Calculations on amorphous Si₂₀.₅Ca₁₀.₂La₇.₂O₆₂ with r2SCAN+rVV10 (remark: a learned potential made the glass; this method failed its lab check; its conductivities tend to be low) yield an Allen-Feldman thermal conductivity at room temperature of 0.679 W/m-K and a heat diffusivity at room temperature of 0.335 mm²/s.
With r2SCAN+rVV10, we obtain for amorphous Ge17Se55S28 (remark: a learned potential made the glass; this method failed its lab check; its conductivities tend to be low) an Allen-Feldman thermal conductivity at room temperature of 0.127 W/m-K and a heat diffusivity at room temperature of 0.0996 mm²/s.
Calculations on amorphous Ge35As28Se37 with r2SCAN+rVV10 (remark: a learned potential made the glass; this method failed its lab check; its conductivities tend to be low) yield an Allen-Feldman thermal conductivity at room temperature of 0.182 W/m-K and a heat diffusivity at room temperature of 0.122 mm²/s.
Calculations on amorphous Zn₃₆.₄Hf₉.₁O₅₄.₅ with r2SCAN+rVV10 (remark: a learned potential made the glass; this method failed its lab check; its conductivities tend to be low) yield an Allen-Feldman thermal conductivity at room temperature of 0.754 W/m-K and a heat diffusivity at room temperature of 0.282 mm²/s.
Calculations on amorphous Zr66Hf34 oxide with r2SCAN+rVV10 (remark: a learned potential made the glass; this method failed its lab check; its conductivities tend to be low) yield an Allen-Feldman thermal conductivity at room temperature of 0.960 W/m-K and a heat diffusivity at room temperature of 0.374 mm²/s.
Calculations on amorphous Al₂₁.₈Si₁₅.₂O₆₃ with r2SCAN+rVV10 (remark: a learned potential made the glass; this method failed its lab check; its conductivities tend to be low) yield an Allen-Feldman thermal conductivity at room temperature of 1.07 W/m-K and a heat diffusivity at room temperature of 0.517 mm²/s.
With r2SCAN+rVV10, we obtain for amorphous GeAsTe (atomic ratio Ge:As:Te = 30:6:64) (remark: a learned potential made the glass; this method failed its lab check; its conductivities tend to be low) an Allen-Feldman thermal conductivity at room temperature of 0.134 W/m-K and a heat diffusivity at room temperature of 0.112 mm²/s.
Calculations on amorphous Si:H (71 at.% Si and 29 at.% H, 2.056 g/cm3) with r2SCAN+rVV10 (remark: a learned potential made the glass; this method failed its lab check; its conductivities tend to be low) yield an Allen-Feldman thermal conductivity at room temperature of 0.549 W/m-K and a heat diffusivity at room temperature of 0.322 mm²/s.